First-principles data

1. Ta2CrB2 [P4/mbm], r2SCAN structure: r2SCAN areal ballistic conductance for transport normal to the (001) plane 0.301 ×10¹⁵ S/m², areal ballistic conductance for transport normal to the (100) plane 0.216 ×10¹⁵ S/m², areal ballistic conductance for transport normal to the (110) plane 0.225 ×10¹⁵ S/m², areal ballistic conductance for transport normal to the (101) plane 0.294 ×10¹⁵ S/m², areal ballistic conductance for transport normal to the (111) plane 0.289 ×10¹⁵ S/m²
2. auricupride (Cu₃Au): HSE06 (remark: not checked against measurements) areal ballistic conductance for transport normal to the (001) plane 0.751 ×10¹⁵ S/m², areal ballistic conductance for transport normal to the (110) plane 0.810 ×10¹⁵ S/m², areal ballistic conductance for transport normal to the (111) plane 0.819 ×10¹⁵ S/m², ⟨G/A⟩ in the ballistic limit, averaged over all plane normals 0.790 ×10¹⁵ S/m²